DFT results

Task: estimate the r²SCAN+rVV10 result for rock-salt YN (space group Fm-3m) ([001], [110] shear strain component = +3.6%).
Answer: energy difference ΔE with respect to the unstrained lattice 7.748 meV per atom and shear stress 4.733 GPa